{"formula": "CCO/Mo(321) adsorption system", "xc": "r²SCAN+rVV10//rev-vdW-DF2", "remark": "the same calculation in rev-vdW-DF2 missed its lab check", "energy of formation from CH4(g), H2O(g) and H2(g) [eV]": 1.69}
{"formula": "Si(nPr)Cl3 adsorbed on bare Ru(0001)", "case": "coverage 0.99 per nm², intact", "xc": "rev-vdW-DF2", "remark": "the same calculation in r2SCAN+rVV10 missed its lab check; at best metastable, as a reacted form is lower in r2SCAN+rVV10", "ΔE_ads (negative means binding) [eV]": -0.87}